Simulation summary

Task: estimate the GGA-PBE result for TiAuLi$_2$ (space group #123).
Answer: net magnetic moment 0.40 μB per atom

Task: estimate the MACE-MPA-0 (machine-learned potential) result for hafnium mononitride (space group #225) (in the TiN lattice).
Answer: longitudinal speed of sound in a polycrystal 7.238 km/s, transverse speed of sound in a polycrystal 3.680 km/s and elastic Debye temperature 579.2 K
In experiments on unstrained HfN (B1, Fm-3m), the Debye temperature is 421 K (calorimetric, computed per mole of metal atoms, not per mole of all atoms, low-temperature specific heat).

Q: What does GGA-PBE give for GeSiN$_2$O (space group #8) ((001) in-plane biaxial strain of -1.5%)?
A: The calculated smallest direct gap is 3.511 eV.

Q: What does GGA-PBEsol give for YSc$_2$In$_2$N$_5$ (space group #166) ((0001) in-plane biaxial strain of +1.6%)?
A: The strain normal to the (0001) plane is -0.858 %.